Task: estimate the GGA-PBEsol result for the band of the Si-O stretch of OH bonded to Hf and Si (one mode per cell) at the reacting site after the step O-HfI3* + H2O → O-HfI2(OH)* + HI (earlier: HfI4 binds at O-H and loses I as HI) on SiO2(101) (α-cristobalite, 4.9 single silanols/nm²) (1.6 nm² cell) (remark: not checked against measurements; the product may have lower forms; less sure, as it couples to atoms that were held).
Answer: infrared band strength per cell for out-of-plane polarisation 40 km/mol